A Lu dopant on a Hf site adjacent to a W dopant on a Hf site in monoclinic HfO2 (space group P21/c) (charge -1, spin 1, about C1 symmetry, nucleus: Lu with 7 O at 2.15 to 2.35 Å, part of the defect, 3.3 Å from the atom with the most spin) was studied in DD-PBE0 on HSE06 geometries, where its net spin within the atom's Voronoi cell equals 0.001 electrons.